First-principles data

Q: What does HSE give for a F-for-Se substitution (F_Se) in Al2Cu2Te3Se in C2?
A: The charge-state transition level (-1/+1) referenced to the VBM is 1.21 eV and the charge-state transition level (-1/+1) under the CBM is 0.83 eV.